Computed values

MgGeTe2 (R-3m) by WC (remark: doubtful) => average electron effective mass 0.19 m0